the gas-phase insertion MoBr4 + SiCl2 → Mo(SiBrCl2)Br3 by PW6B95-D3(BJ) on a saddle from the learned potential OrbMol-v2 (remark: not checked against measurements; DFT didn't confirm this saddle) → ZPE-uncorrected energy of TS 2 of 2 relative to separated reactants, triplet path -95.4 kJ/mol
ligand-exchange pathway from Rh(CH3)3F3 + Al(CH3)3 to Rh(CH3)4F2 + Al(CH3)2F in the gas phase by ωB97M-V on a saddle from the learned potential OrbMol-v2 (remark: not checked against measurements; DFT didn't confirm this saddle; a species has a lower, rearranged form) → transition-state electronic energy relative to the separated reactants (doublet path, step 1 of 2) -239.2 kJ/mol, transition-state electronic energy relative to the separated reactants (doublet path, step 2 of 2) -337.0 kJ/mol